Computed values

Formula, Symmetry, Method, Remark, K/G, Longitudinal wave velocity [km s⁻¹], Transverse elastic wave velocity vt [km s⁻¹], Average elastic wave velocity vm [km s⁻¹], Characteristic Debye temperature Θ [K], Amorphous limit of the lattice thermal conductivity [W/m·K]
Zr2AlSn, P21/m, DFT (r2SCAN), "metallic, and in good metals electrons carry most of the heat", 1.98, 5.36, 2.94, 3.28, 352, 0.81